Calculated properties

At the DFT-r2SCAN level, the (001) facet of NdAg2Ge2 (space group I4/mmm) shows a surface energy of 1.00 J/m².
At the Meep, on r2SCAN+U with the gap of HSE06 level, CuCoO2 delafossite (gap: HSE06) shows a mask's difference in best focus between two pitches of 6.6 nm and a contrast of the mask's dense lines of 96.7 %.
According to r2SCAN+rVV10, K2In2TeS3 (space group C2/c) has a density of 3.64 g/cm³, an energy above competing phases of 24 meV/atom and a cohesive energy of 3.43 eV/atom.
At the Boltzmann equation in the hybrid HSE06, with Sc's mass set to 79 level, ScHSe (space group P-6m2) (temperature: 300, grain: 20, mass of: Sc, mass: 79.0) shows a mean lattice thermal conductivity in grains of 20 nm at 300 K by the Boltzmann equation in HSE06, with one element's mass changed of 8.39 W/(m K).
At the DFT-r2SCAN level, Zr2NbAl (space group Cmcm) shows a density of 6.34 g/cm³, an energy above competing phases of 50 meV/atom, a cohesive energy of 5.60 eV/atom and a states at Fermi level of 0.74 per eV per atom.
At the r2SCAN0, of the electrons alone, at long wavelengths level, K2HoF5 (space group Pnma) shows a birefringence of 0.011 and a refractive index of 1.421.
According to r2SCAN+rVV10, Ga3AsSe3 (space group R3m) has a shear modulus of 33 GPa and a Young's modulus of 83 GPa.
At the DFT-r2SCAN level, ZnGaSbTe (space group Pmc21) shows a volume of 28.9 Å³ per atom.
According to DFT-HSE06, LiNbO3 (space group R3) has a net moment of 0.00 μB per atom.
At the DFT-r2SCAN level, Ra2AuO4 (space group I4/mmm) shows an energy of formation of -1.71 eV per atom.
According to DFT-r2SCAN, RhVO4 (space group I41md) has a density of 5.96 g/cm³, an energy above competing phases of 22 meV/atom and a cohesive energy of 5.40 eV/atom.
At the r2SCAN+U level, Ni11O12 (space group C2/m) shows an energy of formation of -1.16 eV per atom.